First-principles data

Within HSE06 on r2SCAN geometries, an In atom (neighbours O at 2.08, 2.20, 2.25 and 2.30 Å; nearest metal Ga at 2.91 Å; 2.83 Å from the defect) with the most spin in its sphere at an O vacancy holding one H (charge 0; as H on metal; the missing O was bonded to 1 In, 1 Ga and 1 Zn; nearest metals Zn at 1.7 Å, Ga at 1.9 Å, In at 2.8 Å, Ga at 3.2 Å and Zn at 3.7 Å) in low-density a-InGaZnO4 model with ρ = 4.75 g·cm⁻³ (remark: not checked against measurements; a learned potential made the glass; it may ionize in a larger cell; this method's Ga and In couplings were 30 to 70% too small in two measured radicals; the isotropic part lacks core polarization; this form is never the stable one in HSE06) is found to have a ¹¹⁵In hyperfine tensor average (Axx + Ayy + Azz)/3 of 4783 MHz, a principal hyperfine parameter Aii of ¹¹⁵In (smallest in magnitude) of 4712 MHz, a middle eigenvalue of the In-115 hyperfine matrix (ordered by magnitude) of 4718 MHz and a largest-magnitude eigenvalue of the In-115 hyperfine matrix of 4920 MHz.